Within DFT-PBE, Sc substituting for Nb in TaNbC [P3m1] (1 in 9) (remark: doubtful: it includes the strain energy of another functional's geometry) is found to have a substitution energy of 0.3 eV.